crystal & symmetry & case & method & remark & result \\
\hline
In at the Σ17 (530)[001] symmetric tilt grain boundary in bcc Mo & - & one solute atom per 0.87 nm² & DFT-PBEsol & only its sign in r2SCAN was checked against measurements & Rice-Wang change in the work of separation per solute atom (negative if embrittling) (solute left where the cleavage finds it) -1.33 eV \\
wurtzite GaN & P63mc & Au on Ga's site, charge -2 & DFT-r2SCAN & - & on-site force constant of Au (softest direction) 3.5 eV/Å²; on-site force constant of Au (intermediate direction) 4.1 eV/Å²; on-site force constant of Au (stiffest direction) 12.7 eV/Å² \\
RhSi & Pnma & molybdenum diffusion via vacancies, substitutional on the Rh site, paired with a Rh vacancy, b < a < c setting, chemical potentials limited by the elemental phases or spontaneous vacancy formation, competing compounds neglected & DFT-r2SCAN & this method missed its lab check; an upper bound; diffusion in real samples may be far faster & activation energy of diffusion with equilibrium vacancies (Rh-rich) 5.57 eV; activation energy of diffusion with equilibrium vacancies (Si-rich) 3.88 eV \\
gas-phase adduct of NiCl$_{2}$ with SiH$_{2}$Cl$_{2}$ preceding the silylation step that forms Ni(SiHCl$_{2}$)Cl and HCl & - & triplet spin state & r2SCAN-D4//ωB97X-D3(BJ) & not checked against measurements & enthalpy at 298 K relative to the separated reactants -38.4 kJ/mol \\
reaction Ti(CH3)Cl3* → Ti(CH2)Cl3* + H* on Al-terminated γ-TiAl(110) precovered with 3.7 CH3CH(CH2)CH3 per nm² & - & periodic surface cell of 1.37 square nanometres & r2SCAN+rVV10//rev-vdW-DF2 & the same calculation in rev-vdW-DF2 missed its lab check on clean surfaces' barriers; the barrier may be too high, as the path starts above the reactants' lowest state; the surface itself rearranges; the layer rearranges into a higher form than its reference, and a lower one may exist; may include a further rebuilding of the surface; the slab's lower magnetic state isn't used & energy of the transition state less that on the clean surface, both relative to the gas 1.10 eV \\
a-SiO$_{2}$ surface at a coverage of 4.1 OH/nm² & - & band of the O-H stretch of hydrogen-bonded OH bonded to Si (the lower in wavenumber of 2 such; one mode per cell) at the reacting site before the step O-H* + SiMe3(OMe) → O-SiMe2(OMe)* + CH4, slab model with a cell area of 1.5 nm² & r2SCAN+rVV10 & such values missed their lab check in r2SCAN+rVV10; one small patch, and a learned potential made the glass & harmonic wavenumber 3513 cm-1; harmonic wavenumber with D in place of H 2563 cm-1 \\
H_i in a-In-Ga-Mg-O (In:Ga:Mg = 1:1:1) & - & - & HISS & a learned potential made the glass; not checked against measurements; some of its traps are shallow in r2SCAN, and may ionise in a larger cell & standard deviation over sites of the energy as a hydroxyl beside two trapped electrons less that as a hydride (charge -1) 0.43 eV \\
h-BN-like Al$_{0.75}$Sc$_{0.25}$N with 6.25% Si and 2.08% compensating vacancies on the cation sublattice, constrained to be planar & - & lattice-matched in plane to wurtzite (0001), biaxially strained by 0%, one SQS supercell (Al$_{32}$Sc$_{12}$Si$_{3}$N$_{48}$) & r2SCAN+rVV10 & not checked against measurements & energy relative to the wurtzite film 284.1 meV per formula unit \\
initially bare amorphous InGaZnO4, after replacing 7.7 O per nm² by 2 Cl each & - & 1.16 nm² cell & HSE06//r2SCAN+rVV10 & a rebuilt layer, which a real surface needn't reach; one patch of a glass that a learned potential made & shift of the vacuum level from the unmodified surface (against the potential deep in the slab) 1.92 eV \\
rock-salt MgO & - & fluorine–fluorine complex ($\mathrm{F_{O}}$–$\mathrm{F_{O}}$), charge +1, spin 1/2, about D2h symmetry, nucleus: O with 6 Mg at 2.09 to 2.12 Å, 3.64 Å from the atom with the most spin, mean of 8 alike & DFT-HSE06 & this charge is never the stable one; the sign means little, as η is near 1 & quadrupole coupling eQVzz/h of ¹⁷O -0.19 MHz; field-gradient asymmetry η 0.94 \\
o-HfO$_{2}$ & Pca2$_{1}$ & substitutional nitrogen on the oxygen site ($\mathrm{N_{O}}$), on O bonded to 3 Hf at 2.10 Å on average, magnetization 1 μB per cell at charge +2 and 0 μB per cell at charge +1, not the lowest-energy form at charge +2 & DFT-r2SCAN & - & mass-weighted displacement ΔQ between the charge states (+2/+1) 3.11 amu^½ Å; largest displacement of an atom between the charge states (+2/+1) 0.25 Å \\
reaction Rh(EtCp)(cod)* → Rh(cyclo[CH2CH2CHCHCH2CHCHCH])(EtCp)* + H* on Rh(111) precovered with 5.7 NH per nm² & - & 1.57 nm² cell, cod: 1,5-cyclooctadiene & harmonic transition-state theory on optB88-vdW//rev-vdW-DF2 & the same calculation in rev-vdW-DF2 missed its lab check on clean surfaces' barriers; any barrier to entering the layer is left out; may be too fast, as any rise to the separated fragments isn't counted & log10 of the reaction probability per collision from the gas (300 °C, if the layer doesn't block it) -4.2 \\
CuAu-type GaInAs$_{2}$ & - & silicon–vacancy complex ($\mathrm{Si_{In}}$–$\mathrm{V_{In}}$), In and Ga in alternate (001) planes (the real alloy is mostly random), charge -1, Cs symmetry, local vibrational mode: the 3rd highest of 3 & DFT-r2SCAN & a nearby empty level may soften the modes too much & isotope shift of the harmonic wavenumber (³⁰Si in place of ²⁸Si at the defect's Si) -9.2 cm-1 \\
bare Ge(100), with buckled dimers (p(2×2)) & - & O atom (bonded to C; O-C 1.16 Å) of intact adsorbed dicobalt hexacarbonyl tert-butylacetylene, coverage 0.78 per nm² & PBEsol ΔSCF on r2SCAN+rVV10 geometries & not checked against measurements; partly dissociated, with a bond stretched by over 18% & core-level O 1s binding-energy shift (relative to O bonded to C in gaseous CCTBA) -2.52 eV \\
ScF$_{3}$(100) surface at a six-coordinate site & - & reaction Sc(Me2amd)2* + F* → Sc vacancy + ScF(Me2amd)2(g) (Me2amd = N,N'-dimethylacetamidinate) at a top Sc atom (originally bonded to 6 F), in-plane supercell area: 1.62 nm2 & rev-vdW-DF2//r2SCAN+rVV10 & not checked against measurements; a state may be metastable; includes a rearrangement of the surface; the vacancy's form may be peculiar to r2SCAN+rVV10 & desorption energy of the etch product 3.90 eV \\
Cu_3 on TiN(111):F, with F in all sites of the next N layer & - & lowest-lying isomer found, unreacted with the support & DFT-PBEsol & the same calculation in r2SCAN+rVV10 missed its lab check; the intact adatom is only metastable; a cluster changed between flat and heaped in this method; an idealized termination & binding energy per atom against isolated adatoms (positive if bound) 1.46 eV; energy to detach one atom as an isolated adatom 1.95 eV \\
bare cubic TaN(100), distorted & - & C atom (bonded to H, C and 2 Co) of intact adsorbed dicobalt hexacarbonyl tert-butylacetylene, coverage 0.65 per nm² & r2SCAN ΔSCF on r2SCAN+rVV10 geometries & its lab check passed, but had no case like this; the thin slab distorts; the surface is metastable, as it has a lower form; a lower magnetic state wasn't used; partly dissociated, with a bond stretched by over 18%; the slab is probably too thin, so it may be 0.4 eV off & core-level C 1s binding energy (from the Fermi level, calibrated to one measured line) 283.60 eV \\
anatase TiO$_{2}$ & - & substitutional vanadium on the titanium site, charge +2, spin 1/2, about C1 symmetry, nucleus: O with 1 V at 1.91 Å and 2 Ti at 1.99 to 2.01 Å, 2.64 Å from the atom with the most spin & DD-PBE0 on HSE06 geometries & a lower, rearranged state exists & isotropic ¹⁷O hyperfine coupling a -8.60 MHz; axial ¹⁷O hyperfine coupling b (A∥ = a + 2b) -7.61 MHz; quadrupole coupling eQVzz/h of ¹⁷O -2.48 MHz; net spin on the atom (in its Voronoi cell) 0.044 electrons \\
aqueous complexation reaction [Rh(H$_{2}$O)$_{6}$]3+ + NH$_{2}$OH = [Rh(NH$_{2}$OH)(H$_{2}$O)$_{5}$]3+ + H$_{2}$O & - & ligand, in any protonation state: hydroxylamine & LC-ωPBE-D3(BJ)/SMD//B3LYP-D4 with no outer waters & the same calculation in ωB97M-V/SMD missed its lab check; the method's mean absolute error on like measurements is 10.4 log units & log10 of the binding constant at 25 °C 12.9 \\
Si(100)-(2×1):F with one F per dimer atom & - & etch step (*Si)2CF2 → the surface without it + CF2(g) (CF2 leaving; once the site has reacted with 1 F2; C in place of the reacting Si atom), lateral cell size: 1.18 nm² & RPBE//r2SCAN+rVV10 & r2SCAN+rVV10 missed its lab check on barriers; no saddle was found & activation barrier 2.48 eV \\
amorphous gallium zinc oxide with an atomic Ga:Zn ratio of 1:5 & - & O atom (of a hydroxyl; neighbours Zn at 2.01 Å (which has 4 O), Zn at 2.03 Å (4 O), Zn at 2.07 Å (4 O); H at 0.968 Å; 0.97 Å from the defect) at interstitial H (charge +1; as a hydroxyl; nearest metals Zn at 2.3 Å, Zn at 2.5 Å, Zn at 2.5 Å, Zn at 2.6 Å and Zn at 2.7 Å) & r2SCAN with half a core hole & such values missed their lab check; a learned potential made the glass & shift of the onset of the O K-edge absorption (relative to the same atom without the defect) 1.94 eV; shift of the centroid of the O K-edge absorption (relative to the same atom without the defect) 1.35 eV \\
MoN & Pnma & substitutional zirconium on the molybdenum site ($\mathrm{Zr_{Mo}}$) & optB86b-vdW on r2SCAN geometries & not checked against measurements; the perfect host can distort, which makes this less sure & solution energy (against bulk Zr and bulk Mo) -1.88 eV \\
gaseous SnMe3(NCO) & - & name: (isocyanato)trimethyltin & G0W0@ωB97X-D3(BJ)//ωB97X-D3(BJ) & - & binding energy of occupied level 1 (counted from the highest, with levels of like energy grouped) 10.2 eV \\
bare (110)-oriented W & - & band of the C-H stretch of CH3 bonded to N (the lower in wavenumber of 2 such; 2 modes per cell) at the reacting site after the step SiMe3(NMe2) → SiMe3* + NMe2*, slab model with a cell area of 1.1 nm² & rev-vdW-DF2 & the product may have lower forms & mean length of the stretching bonds 1.113 Å \\